Simulation summary

r²SCAN gives interstitial Fe in rhombohedral BaTiO3 (R3m) a distance from the Fe atom to its nearest neighbour, O (charge +4) of 1.80 Å, a distance from the Fe atom to its nearest neighbour, O (charge +2) of 1.89 Å and a distance from the Fe atom to its nearest neighbour, O (charge +1) of 1.94 Å.
DD-RSH-CAM predicts that interstitial Fe in wurtzite BeO (P63mc) (remark: the guest may have taken a host atom's site) has a distance from the Fe atom to its nearest neighbour, O (charge +3) of 1.79 Å, a distance from the Fe atom to its nearest neighbour, O (charge +2) of 1.87 Å, a distance from the Fe atom to its nearest neighbour, O (charge +1) of 1.91 Å and a distance from the Fe atom to its nearest neighbour, O (charge 0) of 1.94 Å.
r²SCAN predicts that Fe_Sc in C-type Sc₂O₃ (substitutional site 8a, coordination number 6 with O ligands, mean bond length at the site 2.12 Å) has a distance from the Fe atom to its nearest neighbour, O (charge +1) of 1.88 Å, a displacement of the Fe atom from the lattice site (charge +1) of 0.00 Å, a distance from the Fe atom to its nearest neighbour, O (charge 0) of 2.06 Å, a displacement of the Fe atom from the lattice site (charge 0) of 0.00 Å, a distance from the Fe atom to its nearest neighbour, O (charge -2) of 2.18 Å and a displacement of the Fe atom from the lattice site (charge -2) of 0.00 Å.
HSE06 gives interstitial Fe in HfO2 (Pca21) a distance from the Fe atom to its nearest neighbour, O (charge -1) of 1.94 Å and a distance from the Fe atom to its nearest neighbour, O (charge -2) of 2.08 Å.
r²SCAN predicts that Fe_Ta in ferroelectric LiTaO₃ (R3c, #161) has a distance from the Fe atom to its nearest neighbour, O (charge +5) of 1.66 Å, a displacement of the Fe atom from the lattice site (charge +5) of 0.38 Å, a distance from the Fe atom to its nearest neighbour, O (charge +4) of 1.68 Å, a displacement of the Fe atom from the lattice site (charge +4) of 0.33 Å, a distance from the Fe atom to its nearest neighbour, O (charge +2) of 1.82 Å and a displacement of the Fe atom from the lattice site (charge +2) of 0.23 Å.